Computed values

Crystal	Space group	Theory	Result
KAmSe4 (potassium americium selenide)	P4/nbm, #125	r²SCAN+rVV10	1D u_rms(K) at 298 K 0.141 Å; 1D u_rms(Am) at 298 K 0.097 Å; 1D u_rms(Se) at 298 K 0.107 Å
TlPt2S3 (thallium platinum sulfide)	P-3m1, #164	r2SCAN	1D u_rms(Tl) at 0 K 0.044 Å; 1D u_rms(Pt) at 0 K 0.032 Å; 1D u_rms(S) at 0 K 0.048 Å